| formula | symmetry | system | functional | result | experiment |
|---|---|---|---|---|---|
| cotunnite-type CaF₂ | - | - | SevenNet-l3i5 (machine-learned potential) | formation energy from the elements -3.9 eV per atom | CaF2 (fluorite, Fm-3m): formation enthalpy = -1228 kJ/mol (298.15 K) |
| wurtzite SiGe | P6₃mc | - | HSE06@PBE | calculated Eg (direct) 1.072 eV | - |
| Mg3Cd3SeTe5 | Cm | - | DFT-r2SCAN | calculated band gap 2.0 eV | - |
| TiMoSi2 | P21/m | (010) surface, 5.9 Å film | DFT (LDA) | E_vac − EF 4.6 eV | - |